DFT results

* H/Si(100)-(2×1) at 1 ML coverage (one H on each dimerized Si), band of the N-C stretch of CH2 bonded to C and N (mixed with the C-C stretch of CH3 bonded to C; the lower in wavenumber of 2 such; one mode per cell) at the reacting site after the step Si-H* + Hf(NEt2)4 → Si-Hf(NEt2)3* + HNEt2, 1.2 nm² surface cell: rev-vdW-DF2 (remark: the product may have lower forms) harmonic vibrational frequency 850 1/cm
* InGaZnO<sub>4</sub> (amorphous, surface OH: 6.9 nm⁻²), band of the O-H stretch of hydrogen-bonded OH bonded to Si (one mode per cell) at the reacting site after the step O-Si(SiCl3)Cl2* + H2O → O-Si(SiCl3)Cl(OH)* + HCl (earlier: Si2Cl6 binds at O-H and loses Cl as HCl; SiCl3 = trichlorosilyl), 1.2 nm² surface cell: r²SCAN+rVV10 (remark: such values missed their lab check in r2SCAN+rVV10; one small patch, and a learned potential made the glass; the product may have lower forms) harmonic vibrational frequency 3100 1/cm, harmonic frequency with H replaced by D 2264 1/cm
* corundum (alumina), C<sub>Al</sub>–v<sub>Al</sub> center, charge +3, C3 symmetry, local vibrational mode: the highest of 2, 2-fold degenerate: PBEsol at r²SCAN's lattice (remark: its lab check passed, but had no case like this; the ground state's spin is unsure) harmonic frequency 1467 1/cm
* α-cristobalite SiO<sub>2</sub>(101) with a single-silanol density of 4.9 nm⁻², band of the symmetric C-H stretch of CH3 bonded to N (4 modes per cell) at the reacting site after the step O-Mo(NMe2)3* → O-MoH(NMe2)2* + MeN=CH2 (earlier: Mo(NMe2)4 binds at O-H and loses NMe2 as HNMe2), 1.6 nm² surface cell: GGA-PBEsol (remark: such values missed their lab check in r2SCAN+rVV10; the product may have lower forms) harmonic band position averaged over modes with intensities as weights 2902 1/cm